formula  system  functional  remark  QCC C_Q for In-115 [MHz]  ηQ
amorphous InGaZnO4  In atom (bonded to 4 O and 1 H; to 5 O without the defect; 1.89 Å from the defect) at an O vacancy holding one H (charge +1; as H on metal; the missing O was bonded to 2 In, 1 Ga and 1 Zn; nearest metals In at 2.0 Å, Zn at 2.1 Å, Ga at 2.2 Å, In at 2.8 Å and Zn at 3.2 Å)  r2SCAN meta-GGA  such values missed their lab check, which had only other elements; a learned potential made the glass  -123  0.33